First-principles data

| Compound | System | Theory | ⟨d(C–O)⟩ over 2 O neighbors of the defect C [Å] | net spin magnetic moment [Bohr magnetons] |
|---|---|---|---|---|
| low quartz (silica) | C_Si–Cuᵢ pair, C1 geometry, q = 0 | DFT-r2SCAN | 1.286 | 1 |